{"compound": "HfZrO4", "space_group": "Pc", "method": "TPSS", "remark": "doubtful: it includes the strain energy of another functional's geometry", "HfO2–ZrO2 mixing energy (P21/c endmembers as reference) [meV atom⁻¹]": 0.951}